HSE06 run on MoNiP (space group #62), (010)-oriented surface, 10.9 Å thin film finished: calculated band gap = 0.0 eV; vs experiment: bulk MoNiP (Fe2P type, P-62m): band gap = 0 eV (a metal, no gap)